| Crystal | Space group | Functional | Result |
|---|---|---|---|
| beta-K2SO4-type ZnRb2Br4 | - | r2SCAN+rVV10 | mean net atomic charge of Rb from Bader analysis 0.86 e; mean net atomic charge of Zn from Bader analysis 1.00 e; mean net atomic charge of Br from Bader analysis -0.68 e |
| Na2Ni(SeO4)2 | P-1 | r2SCAN+U | nearest-neighbour Se–O distance 1.63 angstrom; nearest-neighbour Ni–O distance 2.02 angstrom; nearest-neighbour Na–O distance 2.32 angstrom |
| Ga7Sr | C2/m | DFT (r2SCAN) | unscreened plasma frequency 4.24 eV; RMS Fermi velocity 8.11 ×10⁵ m/s; ρλ 24.7 ×10⁻¹⁶ Ω m²; plasma frequency along the direction where it is lowest 2.59 eV; ωp,max 6.06 eV; electrical resistivity times electron mean free path (ρ·λ) for transport along the best axis 13.6 ×10⁻¹⁶ Ω m² |
| BiAg3Pd4 | I4/mmm | DFT (r2SCAN) | mean net atomic charge of Pd from Bader analysis -0.21 e; mean net atomic charge of Ag from Bader analysis 0.08 e; mean net atomic charge of Bi from Bader analysis 0.58 e |
| BiY5S4 | C2/m | DFT (r2SCAN) | real part of the dielectric constant at a wavelength of 633 nm -2.1; optical dielectric constant (imaginary part, 633 nm) 4.2 |
| Ga3RuCa3Ge2 | P-62m | DFT (r2SCAN) | maximum ρλ over the transport axes 27.2 ×10⁻¹⁶ Ω m² |
| Rb2AuF4 | P4/mmm | DFT (r2SCAN) | ΔHf -2.2 eV/atom |
| ErHo5N6 | C2/m | DFT (r2SCAN) | electron effective mass m* 0.19 m_e |
| AlFe5V4 | P4/mmm | DFT (r2SCAN) | ΔHf -0.1 eV/atom |
| Mo4SrO12 | Im-3m | r2SCAN+U | mean net atomic charge of Sr from Bader analysis 1.64 e; mean net atomic charge of Mo from Bader analysis 2.84 e; mean net atomic charge of O from Bader analysis -1.08 e |
| A-type Gd2O3 | - | DFT (r2SCAN) | ⟨μ_spin(Gd)⟩ including induced moments 7 μ_B |
| Sc8C3NS3 | R-3m | DFT (r2SCAN) | mean interband ε″ (800–2500 nm) 8.2 |
| FeV4Ge3 | I4/mcm | DFT (r2SCAN) | 3d-projected electron count per V site in the occupied bands 4.0; EF-referenced center of mass of the occupied V 3d partial DOS -1.78 eV; 3d-projected electron count per Fe site in the occupied bands 6.7; EF-referenced center of mass of the occupied Fe 3d partial DOS -3.00 eV; 4s-projected electron count per Ge site in the occupied bands 1.4; EF-referenced center of mass of the occupied Ge 4s partial DOS -9.64 eV |
| Sn4In2NiSr2 | I4/mmm | DFT (r2SCAN) | unscreened plasma frequency 4.64 eV; RMS Fermi velocity 6.77 ×10⁵ m/s; ρλ 16.9 ×10⁻¹⁶ Ω m²; plasma frequency along the direction where it is lowest 3.71 eV; ωp,max 5.04 eV; electrical resistivity times electron mean free path (ρ·λ) for transport along the best axis 14.5 ×10⁻¹⁶ Ω m² |
| Zn2Ni | Pnma | DFT (r2SCAN) | interband contribution to ε2 at 0.5 eV 55; interband contribution to ε2 at 0.75 eV 39; interband contribution to ε2 at 1 eV 42; interband contribution to ε2 at 1.25 eV 38; interband contribution to ε2 at 1.5 eV 22; interband contribution to ε2 at 2 eV 14 |
| Ca2Ir2InSn3 | Cm | DFT (r2SCAN) | EFG Vzz (In) 11.2 ×10²¹ V/m²; η of the EFG at In 0.13; abs(CQ) for In 209 MHz; frequency of the uppermost In NQR line 34.9 MHz |